Simulation summary

free-standing rutile (P42/mnm) TiO₂(101) slab with 6 cation layers, 2×1 surface unit cell, area 50 Å², H₂O adsorbed on both sides, 7 on each by r2SCAN+rVV10 (remark: not checked against measurements) => surface stress σs parallel to the 9.17 Å side of the cell (+ tensile, − compressive) -0.49 N/m, τ⊥ (surface stress normal to the 9.17 Å cell edge, tension positive) -0.62 N/m, abs. shear surface stress (along the 9.17 Å cell axis) 0.22 N/m